DFT results

WMo2 [C2/m], -1% biaxial strain in the (001) plane; PET-OMAD-S (machine-learned potential); strain energy 3.929 meV per atom; ⟨σ_∥⟩ (tension positive) -4.161 GPa